First-principles data

* aqueous [Pb(OH)(H2O)4]⁺, roughly square pyramidal, singlet: ωB97M-V/SMD//B3LYP-D4 with no outer waters Pb-OH bond order (Wiberg) 0.60, minimum Pb–water Wiberg bond order 0.14, maximum Pb–OH₂ Wiberg bond index 0.20